Relaxed structures from a DFT study of Ga on In's site at the In core of the 30° Shockley partial in InP (F-43m)

They can include metastable forms and reference structures, such as a clean host or a free molecule. Learned potentials proposed many of the starting structures, and made any amorphous part.

The defect in the dipole's cell (GaIn287P288, charge +2), relaxed in r2SCAN:
576
Lattice="22.3452 -20.4671 0.9988 21.172 20.4671 -0.9253 0 0 16.707" pbc="T T T"
P 13.006 9.788 -0.402
P 27.513 9.783 -0.254
In 15.431 10.635 -0.28
In 29.91 10.639 -0.345
P 15.462 13.204 -0.263
In 17.969 3.839 -0.151
P 17.895 6.391 -0.226
P 25.142 6.376 -0.189
In 20.312 7.23 -0.188
In 27.54 7.234 -0.241
P 20.284 9.786 -0.209
In 22.696 10.631 -0.202
P 22.698 13.188 -0.168
In 17.89 14.044 -0.182
In 25.104 14.038 -0.201
P 22.809 2.968 -0.1
In 25.207 3.824 -0.118
P 17.958 16.605 -0.097
P 25.128 16.593 -0.121
In 20.385 17.472 -0.07
In 15.863 0.444 0.038
In 22.95 0.416 0.034
P 13.524 -0.478 0.141
In 20.705 -2.981 0.175
In 13.55 -3.032 0.293
In 27.987 -2.993 0.262
P 30.524 -7.234 0.401
P 32.966 -3.758 0.4
In 11.178 -6.564 0.482
In 32.943 -6.346 0.499
P 11.228 -4.049 0.493
P 8.74 -7.288 0.617
In 6.347 -3.007 0.735
In 35.384 -2.891 0.851
P 6.388 -0.444 0.868
In 4.054 0.469 0.984
P 42.926 -0.434 1.078
In 40.533 0.432 1.135
P 4.406 3.003 1.24
P 35.453 -0.325 1.272
In 6.859 3.832 1.304
P 6.92 6.389 1.421
In 35.899 3.874 1.526
P 9.973 -0.636 1.631
P 35.958 6.422 1.558
In 9.359 7.201 1.619
P 11.892 2.922 1.719
P 33.516 2.997 1.724
In 31.138 7.3 1.717
P 31.133 9.838 1.733
In 11.794 10.663 1.669
In 14.302 3.826 1.847
P 14.244 6.384 1.766
P 28.759 6.396 1.839
P 16.652 9.791 1.817
In 26.309 10.633 1.843
In 28.807 3.843 1.919
P 21.524 6.38 1.908
In 16.667 7.231 1.851
In 23.933 7.228 1.901
P 23.903 9.783 1.884
In 19.073 10.635 1.877
P 19.09 13.195 1.909
P 26.304 13.187 1.874
In 21.506 14.047 1.929
P 31.414 -0.371 2.041
P 19.185 2.978 1.959
P 26.421 2.971 1.974
In 21.595 3.825 1.979
P 21.562 16.606 2.015
In 23.976 17.471 1.993
P 24.175 -0.443 2.129
In 12.244 0.411 2.144
In 19.356 0.43 2.142
In 26.564 0.42 2.111
In 21.937 -16.613 2.239
P 16.955 -0.423 2.188
P 19.524 -17.48 2.283
P 22.005 -14.057 2.33
In 24.424 -13.206 2.339
In 21.994 -6.392 2.343
P 21.928 -3.837 2.269
In 17.106 -2.976 2.301
In 24.339 -2.994 2.282
Ga 33.504 0.695 2.338
In 17.193 -13.194 2.395
P 17.198 -10.642 2.424
P 24.448 -10.646 2.372
In 19.608 -9.792 2.375
In 26.87 -9.801 2.42
P 19.582 -7.237 2.359
P 26.866 -7.237 2.391
In 14.755 -6.397 2.447
P 14.712 -3.842 2.408
P 29.255 -3.814 2.372
In 31.669 -2.913 2.419
In 29.287 -6.384 2.468
In 9.962 -3.101 2.475
P 31.727 -10.688 2.565
In 12.376 -9.808 2.566
P 12.358 -7.262 2.608
P 34.164 -7.224 2.608
In 7.534 -6.437 2.714
In 36.595 -6.394 2.811
P 7.559 -3.886 2.774
In 7.818 0.429 2.801
P 36.654 -3.826 2.889
In 39.105 -3.004 2.997
P 2.961 -0.436 3.089
In 0.574 0.439 3.138
P 39.334 -0.45 3.201
In 36.949 0.395 3.287
P 8.133 2.928 3.377
P 37.104 2.967 3.561
In 10.591 3.723 3.746
P 10.583 6.308 3.73
In 34.774 7.283 3.659
In 32.378 3.977 3.805
P 32.353 6.501 3.791
In 13 7.209 3.836
P 13.006 9.785 3.775
In 29.924 10.663 3.835
In 27.55 7.247 3.929
P 27.524 9.798 3.923
In 15.43 10.635 3.895
P 15.455 13.203 3.909
P 15.527 2.973 3.973
P 30.033 2.981 3.986
In 17.952 3.821 4.031
P 17.887 6.379 3.953
P 25.151 6.383 3.988
In 20.305 7.227 3.99
P 20.284 9.786 3.968
In 22.698 10.638 3.975
P 22.712 13.198 4.008
In 17.881 14.041 3.999
In 25.122 14.056 3.976
In 30.153 0.411 4.146
P 22.818 2.973 4.076
In 25.214 3.829 4.055
P 17.943 16.601 4.09
P 25.186 16.617 4.056
In 20.367 17.465 4.112
P 20.592 -0.433 4.22
P 27.77 -0.446 4.215
In 15.665 0.428 4.239
In 22.985 0.423 4.213
P 23.127 -17.472 4.324
In 25.551 -16.611 4.334
In 18.324 -16.614 4.381
P 25.628 -14.054 4.431
In 20.803 -13.2 4.424
P 23.212 -7.238 4.438
In 18.381 -6.388 4.45
P 18.322 -3.835 4.383
P 25.57 -3.843 4.386
In 20.723 -2.985 4.353
In 27.985 -2.993 4.431
P 13.225 -0.432 4.369
P 18.392 -14.057 4.466
In 28.053 -13.21 4.5
P 20.815 -10.642 4.46
P 28.091 -10.646 4.519
In 16.005 -9.79 4.523
In 23.231 -9.796 4.456
P 15.978 -7.241 4.517
In 25.63 -6.4 4.467
P 32.995 -3.731 4.55
In 13.477 -2.982 4.475
P 13.604 -10.648 4.618
In 30.518 -9.801 4.632
P 30.534 -7.223 4.572
In 11.114 -6.352 4.669
In 32.95 -6.323 4.663
P 11.058 -3.763 4.687
P 8.734 -7.254 4.796
In 6.432 -3 4.904
In 35.461 -2.983 4.996
P 6.726 -0.439 4.994
In 33.618 0.663 5.026
In 4.279 0.428 5.13
P 42.875 -0.442 5.27
In 40.494 0.435 5.327
P 35.837 -0.475 5.42
P 4.44 2.983 5.407
In 6.881 3.815 5.461
P 6.93 6.378 5.584
In 35.957 3.921 5.652
P 35.985 6.46 5.731
In 9.362 7.202 5.787
In 11.793 10.666 5.841
P 11.84 2.887 5.926
P 33.582 3.089 5.853
P 14.229 6.361 5.947
In 31.142 7.296 5.895
P 31.134 9.836 5.912
In 14.273 3.795 6.035
In 28.81 3.846 6.047
P 28.76 6.399 6.012
In 16.655 7.22 6.027
P 16.646 9.783 5.994
In 26.306 10.629 6.018
P 19.19 2.98 6.133
P 26.426 2.973 6.149
P 21.525 6.381 6.083
In 23.933 7.228 6.073
P 23.901 9.782 6.061
In 19.068 10.63 6.054
P 19.09 13.191 6.085
P 26.297 13.181 6.057
In 21.507 14.047 6.102
P 31.531 -0.362 6.218
In 21.598 3.827 6.152
P 21.567 16.607 6.185
In 23.98 17.48 6.153
P 16.973 -0.432 6.286
P 24.185 -0.438 6.321
In 19.367 0.43 6.278
In 26.577 0.423 6.295
In 21.93 -16.609 6.417
P 19.517 -17.477 6.455
P 22.002 -14.053 6.506
In 24.419 -13.196 6.516
P 24.448 -10.638 6.547
P 19.587 -7.228 6.543
In 22 -6.387 6.523
P 14.712 -3.851 6.534
P 21.934 -3.831 6.455
P 29.268 -3.815 6.536
In 17.104 -2.983 6.457
In 24.345 -2.991 6.46
In 17.219 -13.173 6.566
P 17.209 -10.624 6.607
In 19.619 -9.781 6.554
In 26.87 -9.797 6.598
P 26.869 -7.234 6.565
In 14.761 -6.404 6.603
In 29.292 -6.383 6.639
In 31.682 -2.904 6.564
In 12.104 0.404 6.565
P 31.727 -10.688 6.737
In 12.376 -9.812 6.696
P 12.361 -7.268 6.695
P 34.161 -7.222 6.777
In 7.527 -6.45 6.906
In 9.926 -3.099 6.916
In 36.599 -6.422 7.002
P 7.527 -3.904 6.996
P 36.661 -3.859 7.091
In 39.1 -3.003 7.188
P 2.987 -0.424 7.186
In 7.675 0.445 7.228
In 0.591 0.439 7.269
P 39.338 -0.448 7.429
In 36.981 0.475 7.487
P 8.087 2.964 7.578
P 9.929 -0.626 7.741
P 37.117 3.018 7.726
In 34.773 7.31 7.822
In 10.559 3.742 7.942
In 32.363 3.931 7.919
P 10.573 6.322 7.908
P 13.004 9.788 7.949
P 32.368 6.468 7.964
In 12.995 7.213 8.012
In 29.912 10.638 8.014
P 15.555 2.978 8.146
P 17.892 6.394 8.129
In 27.543 7.234 8.102
P 20.282 9.788 8.146
P 27.514 9.784 8.1
In 15.433 10.628 8.077
P 15.463 13.194 8.099
In 30.207 0.467 8.248
P 30.016 3.009 8.151
In 17.966 3.841 8.202
In 25.209 3.826 8.226
P 25.143 6.378 8.165
In 20.31 7.232 8.165
In 22.695 10.633 8.152
P 22.696 13.189 8.187
In 17.889 14.041 8.177
In 25.103 14.039 8.154
P 25.126 16.594 8.235
P 22.811 2.97 8.253
P 17.958 16.604 8.27
In 20.386 17.471 8.291
P 20.551 -0.426 8.401
P 27.833 -0.438 8.383
In 15.86 0.445 8.392
In 22.956 0.419 8.39
P 23.134 -17.473 8.493
In 25.56 -16.614 8.495
In 20.708 -2.978 8.528
P 13.522 -0.477 8.495
In 18.354 -16.601 8.561
P 25.63 -14.057 8.597
P 18.402 -14.047 8.643
In 20.812 -13.194 8.603
P 20.824 -10.638 8.637
In 23.238 -9.791 8.635
P 23.221 -7.234 8.615
In 18.369 -6.38 8.628
In 25.639 -6.393 8.642
P 18.301 -3.825 8.561
P 25.588 -3.834 8.561
In 13.55 -3.032 8.647
In 28.006 -2.992 8.595
In 28.06 -13.224 8.668
P 28.09 -10.657 8.693
In 15.993 -9.779 8.698
P 15.96 -7.227 8.698
P 30.526 -7.233 8.748
P 32.966 -3.751 8.722
P 13.579 -10.611 8.795
In 30.515 -9.812 8.808
In 11.178 -6.563 8.836
In 32.944 -6.346 8.839
P 11.227 -4.049 8.847
P 8.741 -7.288 8.974
In 6.345 -3.006 9.091
In 35.415 -3.018 9.161
P 6.385 -0.443 9.225
In 4.051 0.469 9.344
P 35.72 -0.453 9.536
P 42.938 -0.436 9.452
In 40.549 0.435 9.516
P 4.403 3.003 9.596
In 6.857 3.831 9.658
In 35.99 3.94 9.827
P 6.919 6.388 9.775
In 33.554 0.678 9.934
P 35.98 6.47 9.896
P 9.972 -0.636 9.984
P 33.568 3.159 10.044
In 9.358 7.199 9.973
In 11.793 10.659 10.02
P 11.891 2.922 10.072
P 14.243 6.385 10.12
In 31.15 7.284 10.065
P 31.138 9.825 10.089
In 14.301 3.827 10.2
In 28.797 3.855 10.231
P 28.762 6.403 10.189
In 16.666 7.232 10.208
P 16.65 9.792 10.179
P 23.903 9.784 10.237
In 19.072 10.634 10.233
In 26.309 10.633 10.195
P 26.305 13.187 10.227
P 19.184 2.979 10.312
P 26.422 2.971 10.321
In 21.593 3.827 10.329
P 21.523 6.381 10.261
In 23.931 7.229 10.251
P 19.089 13.195 10.268
In 21.505 14.046 10.286
P 31.388 -0.431 10.439
P 21.561 16.605 10.376
In 23.975 17.471 10.35
P 16.953 -0.423 10.541
P 24.198 -0.438 10.479
In 12.242 0.411 10.497
In 19.354 0.431 10.493
In 26.593 0.422 10.45
P 19.529 -17.475 10.639
In 21.944 -16.612 10.596
P 21.937 -3.83 10.621
In 24.348 -2.99 10.631
P 22.007 -14.055 10.685
In 17.222 -13.17 10.739
In 24.426 -13.206 10.693
P 24.448 -10.645 10.726
In 19.619 -9.781 10.726
P 19.589 -7.228 10.711
P 26.863 -7.24 10.743
In 22.001 -6.385 10.695
P 29.253 -3.828 10.72
In 17.105 -2.975 10.654
P 17.208 -10.623 10.775
In 26.869 -9.804 10.773
In 14.755 -6.397 10.8
In 29.286 -6.399 10.818
P 14.711 -3.843 10.762
In 9.962 -3.101 10.829
In 31.681 -2.992 10.773
P 31.724 -10.69 10.918
In 12.377 -9.81 10.917
P 12.359 -7.264 10.961
P 34.159 -7.226 10.957
In 7.535 -6.438 11.07
P 7.559 -3.887 11.128
In 36.594 -6.414 11.177
In 7.82 0.43 11.154
P 36.643 -3.841 11.263
In 39.092 -3.009 11.358
P 2.959 -0.436 11.452
In 0.571 0.439 11.511
P 39.293 -0.445 11.577
In 36.94 0.484 11.656
P 8.133 2.929 11.73
P 37.103 3.024 11.91
In 34.784 7.279 12.011
In 10.592 3.723 12.1
P 10.583 6.309 12.084
P 32.365 6.474 12.149
P 13.004 9.787 12.129
In 32.325 3.95 12.156
In 13 7.21 12.19
In 29.928 10.655 12.188
P 15.527 2.972 12.326
P 29.991 3.006 12.337
P 17.887 6.378 12.307
P 25.15 6.384 12.339
In 20.305 7.226 12.344
In 27.547 7.248 12.28
P 20.285 9.784 12.322
P 27.525 9.799 12.275
In 15.427 10.64 12.257
In 22.698 10.636 12.328
P 15.449 13.211 12.283
In 25.124 14.054 12.33
P 22.815 2.972 12.425
In 17.952 3.82 12.384
In 25.21 3.831 12.402
P 22.714 13.195 12.362
In 17.878 14.044 12.356
P 25.189 16.615 12.409
In 30.139 0.472 12.506
P 17.933 16.607 12.451
In 20.36 17.466 12.47
P 27.786 -0.451 12.57
P 20.593 -0.433 12.568
In 15.663 0.428 12.592
In 22.986 0.423 12.556
P 23.125 -17.472 12.685
In 18.352 -16.6 12.74
In 25.551 -16.612 12.691
P 18.323 -3.835 12.735
P 25.575 -3.84 12.739
In 20.724 -2.985 12.704
P 13.224 -0.433 12.723
P 25.625 -14.055 12.786
P 18.393 -14.046 12.821
In 20.808 -13.195 12.779
P 20.816 -10.638 12.814
In 23.233 -9.794 12.81
P 23.213 -7.236 12.791
In 18.381 -6.388 12.803
In 25.631 -6.4 12.82
In 13.477 -2.983 12.829
In 27.993 -3.004 12.784
In 28.051 -13.214 12.855
P 28.086 -10.65 12.873
In 16.005 -9.791 12.876
P 15.977 -7.243 12.871
P 30.523 -7.234 12.929
P 32.969 -3.765 12.924
P 13.603 -10.653 12.972
In 30.514 -9.812 12.987
In 11.115 -6.355 13.023
In 32.945 -6.36 13.024
P 11.059 -3.766 13.04
P 8.736 -7.261 13.149
In 6.434 -2.999 13.257
P 6.731 -0.439 13.348
In 35.416 -3.007 13.355
In 4.286 0.428 13.485
P 42.841 -0.438 13.634
P 35.692 -0.44 13.725
In 40.453 0.438 13.708
P 4.443 2.982 13.762
In 6.883 3.815 13.815
P 6.931 6.378 13.938
In 35.98 3.93 14.036
P 35.976 6.463 14.095
In 9.363 7.201 14.142
In 33.529 0.675 14.223
P 33.556 3.157 14.245
In 11.794 10.663 14.199
P 11.841 2.888 14.28
P 14.23 6.361 14.301
In 31.147 7.278 14.26
P 16.648 9.782 14.349
P 31.136 9.821 14.264
In 14.274 3.795 14.389
In 28.781 3.862 14.43
P 21.526 6.379 14.436
P 28.755 6.406 14.366
In 16.656 7.219 14.382
In 23.933 7.226 14.427
P 23.902 9.78 14.413
In 19.07 10.629 14.407
In 26.307 10.627 14.371
P 19.092 13.19 14.436
P 26.299 13.179 14.41
P 19.191 2.977 14.485
P 26.409 2.97 14.498
In 21.599 3.825 14.505
In 21.508 14.045 14.454
P 21.57 16.605 14.535
In 23.982 17.479 14.505
P 16.973 -0.434 14.638
P 31.359 -0.444 14.627
In 19.367 0.428 14.628
In 26.563 0.42 14.647
P 24.174 -0.442 14.666
P 19.506 -17.476 14.824
In 21.925 -16.611 14.778
P 21.931 -3.834 14.807
In 17.104 -2.985 14.81
In 24.342 -2.994 14.814
P 21.996 -14.055 14.863
In 17.216 -13.174 14.926
In 24.414 -13.199 14.872
P 24.442 -10.642 14.903
In 19.616 -9.784 14.909
P 19.584 -7.23 14.897
P 26.859 -7.242 14.922
In 21.997 -6.39 14.877
P 14.712 -3.854 14.888
P 29.242 -3.833 14.904
In 12.105 0.404 14.918
P 17.204 -10.626 14.962
In 26.865 -9.805 14.953
P 12.361 -7.275 15.05
In 14.759 -6.407 14.958
In 29.281 -6.403 15
In 31.669 -3.001 14.97
P 31.727 -10.688 15.094
In 12.376 -9.82 15.054
P 34.159 -7.224 15.142
In 7.528 -6.451 15.257
P 7.529 -3.905 15.348
In 9.927 -3.1 15.269
In 36.584 -6.386 15.366
P 36.619 -3.809 15.474
In 39.074 -2.999 15.544
P 2.987 -0.424 15.535
In 0.592 0.439 15.616
In 7.68 0.447 15.58
P 39.226 -0.436 15.786
In 36.842 0.467 15.939
P 8.09 2.965 15.932
P 9.932 -0.627 16.094
P 37.085 3.012 16.114
In 34.764 7.297 16.203
In 10.561 3.743 16.296
P 10.575 6.323 16.262
P 32.359 6.453 16.335
In 32.338 3.914 16.394
In 12.996 7.213 16.367
P 15.557 2.977 16.499
P 29.982 3.004 16.51
P 27.777 -0.445 16.742
In 30.141 0.468 16.705
P 23.135 -17.474 16.847
In 25.561 -16.614 16.848
P 20.546 -0.429 16.752
In 18.329 -16.608 16.928
P 18.298 -3.829 16.914
P 25.574 -3.842 16.918
P 18.388 -14.054 17.003
P 25.629 -14.057 16.951
In 20.801 -13.2 16.961
In 28.059 -13.225 17.022
P 28.089 -10.658 17.048
P 20.816 -10.644 16.992
In 23.231 -9.797 16.991
P 23.214 -7.24 16.969
In 18.366 -6.384 16.982
In 25.631 -6.4 17
In 15.988 -9.786 17.057
P 15.957 -7.233 17.053
P 13.575 -10.622 17.153
In 30.514 -9.812 17.164
